Computed values

Formula & Space group & System & Functional & Remark & Result \\
\hline
NaHo2Te3 & P3m1 & - & r2SCAN & - & density 6.73 g/cm³; energy above competing phases 11 meV/atom; states at Fermi level 0.29 per eV per atom \\
Ta4NiAl & I422 & - & r2SCAN & - & volume 16.3 Å³ per atom \\
Mg2TiCl6 & P-31m & temperature: 300, grain: 20 & Boltzmann equation in r²SCAN+U+rVV10 & - & mean width of the phonons, as a share of their frequency, at 300 K by the Boltzmann equation in r2SCAN+U 1.75 %; share of the lattice thermal conductivity that is tunnelling between modes at 300 K by the Boltzmann equation in r2SCAN+U 3.77 % \\
LiMoOBrF4 & P1 & (-111) surface & r²SCAN+rVV10 & may be polar & surface energy 0.36 J/m² \\
WSi2O6 & C2/c & - & r²SCAN+U & - & lowest optical vibration at Γ 102 cm⁻¹ \\
Rb6PdH2 & I4/mmm & - & r²SCAN+rVV10 & - & formation energy -0.10 eV per atom \\
CoAl(BO3)2 & R32 & (01-18) slab, non-spin-polarized & r2SCAN & - & ionization potential 7.05 eV \\
MnFeNi2B3 & Pnma & - & r2SCAN & - & volume 8.6 Å³ per atom \\
Sm2RhAg & Fm-3m & - & r2SCAN & 4f moments left out & net magnetic moment 0.00 μB per atom \\
YSi9O2 & P-3m1 & - & r2SCAN & - & shear modulus 66 GPa; Young's modulus 165 GPa \\
Li2H & R-3m & - & r²SCAN+D3 & - & density 0.74 g/cm³; energy above competing phases 55 meV/atom; states at Fermi level 0.16 per eV per atom \\
BeCo2O4 & Fd-3m & - & r²SCAN+U+rVV10 & - & density 5.64 g/cm³; energy above competing phases 6 meV/atom \\
TlPbCuSiO4 & P21 & - & HSE06 & - & lattice thermal conductivity along a at 300 K by the Boltzmann equation in HSE06 0.49 W/(m K); lattice thermal conductivity along b at 300 K by the Boltzmann equation in HSE06 0.52 W/(m K); lattice thermal conductivity along c at 300 K by the Boltzmann equation in HSE06 0.35 W/(m K); free path beyond which half of the heat is carried at 300 K by the Boltzmann equation in HSE06 8.1 nm; mean lattice thermal conductivity with one isotope of each element at 300 K by the Boltzmann equation in HSE06 0.47 W/(m K); share of the heat-carrying phonons' scattering that is by four-phonon collisions at 300 K by the Boltzmann equation in HSE06 28.8 % \\
K2CuHgSiAs3 & Pm & - & r²SCAN with independent particles and HSE06's gap, at long wavelengths & - & long-wave birefringence by independent particles 1.716; long-wave refractive index by independent particles 3.20 \\
Ga2Al3SI9 & P1 & - & r2SCAN & - & shear modulus 3 GPa; Young's modulus 8 GPa \\
YGaO3 & P63cm & - & a learned potential, at 300 K with vibrations, on a structure that the potential relaxed and DFT didn't & - & volume at 300 K with vibrations by a learned potential 12.29 Å³ per atom \\